We ran r2SCAN on an O atom (bonded to 2 Ga and 1 Zn; 3.01 Å from the defect) at interstitial H (charge -1; as H on metal; nearest metals Zn at 1.7 Å, Zn at 1.8 Å, Ga at 3.0 Å, Ga at 3.0 Å and Zn at 3.2 Å) in amorphous-phase InGaZnO4 (remark: such values missed their lab check; a learned potential made the glass; usually not the lowest form at this charge) and found that its oxygen-17 quadrupolar coupling C_Q is 4.05 MHz and its EFG asymmetry parameter η is 0.24.